First-principles data

Compound, Space group, Method, Result
Ca2CoPt3Ge4 (calcium cobalt platinum germanide), "P-4m2, tetragonal", r²SCAN, atomic volume 18 A^3/atom
Bi2NdO4Cl, "P4/mmm, tetragonal", r²SCAN, average Bader charge of Nd 2.25 e; average Bader charge of Bi 1.89 e; average Bader charge of O -1.31 e; average Bader charge of Cl -0.78 e